DFT results

* Cd5ZnS5Se (space group P31m): Stillinger-Weber (force field) elastic constant C44 37.33 GPa, ν_H 0.243, v_L (polycrystal) 4.873 km/s, transverse elastic wave velocity in the polycrystal 2.841 km/s, elastic Debye temperature θ_D 323.3 K
* Hf3RuN4 (space group R-3m): PET-OMat-S (machine-learned potential) elastic constant C44 176.5 GPa, ν_H 0.260, v_L (polycrystal) 6.012 km/s, transverse elastic wave velocity in the polycrystal 3.422 km/s, elastic Debye temperature θ_D 507.6 K
* Na2TaNbO6 (space group R3): SevenNet-0 (machine-learned potential) elastic constant C44 40.45 GPa, ν_H 0.299, v_L (polycrystal) 5.677 km/s, transverse elastic wave velocity in the polycrystal 3.038 km/s, elastic Debye temperature θ_D 436.5 K
* FePtNi2 (space group R-3m): EAM (force field) elastic constant C44 50.02 GPa, ν_H 0.355, v_L (polycrystal) 4.251 km/s, transverse elastic wave velocity in the polycrystal 2.013 km/s, elastic Debye temperature θ_D 295.0 K
* InCuSn2 (space group P-6m2): PET-OMat-S (machine-learned potential) elastic constant C44 15.04 GPa
* fluorite-type PtGa2 (space group Fm-3m), on the lattice of PtAl2: LDA elastic constant C44 28.59 GPa
* PbSi4Ge5 (space group R3m): MACE-MPA-0 (machine-learned potential) elastic constant C44 25.52 GPa
* Sc2Fe17C3 (space group R-3m): PET-OMat-S (machine-learned potential) elastic constant C44 57.82 GPa, ν_H 0.275, v_L (polycrystal) 5.620 km/s, transverse elastic wave velocity in the polycrystal 3.129 km/s, elastic Debye temperature θ_D 455.8 K
* HgZn2Sn3P6 (space group P-4m2): PET-MAD-S 1.6 (machine-learned potential) elastic constant C44 48.75 GPa
* Ti2Ta2VN5 (space group I4mm): PET-OMat-S (machine-learned potential) elastic constant C44 81.89 GPa, ν_H 0.303, v_L (polycrystal) 6.922 km/s, transverse elastic wave velocity in the polycrystal 3.678 km/s, elastic Debye temperature θ_D 567.4 K
* Ti (space group Fm-3m): GGA-PBE elastic constant C44 55.25 GPa, ν_H 0.361, v_L (polycrystal) 5.788 km/s, transverse elastic wave velocity in the polycrystal 2.702 km/s, elastic Debye temperature θ_D 348.8 K [lab value: Ti (P63/mmc): transverse speed of sound = 3.11 km/s (polycrystal, 293 K); Ti (alpha, hcp, P63/mmc): Poisson's ratio = 0.33 (commercially pure); Ti (hcp, P63/mmc): Debye temperature = 420 K (determined near 4 K); Ti (phase not stated): longitudinal speed of sound = 6070 m/s (polycrystal, 293 K, isotropic, unbounded solid)]
* HgZnSeTe (space group R3m): MACE-MPA-0 (machine-learned potential) elastic constant C44 14.73 GPa, ν_H 0.323, v_L (polycrystal) 3.120 km/s, transverse elastic wave velocity in the polycrystal 1.594 km/s, elastic Debye temperature θ_D 170.7 K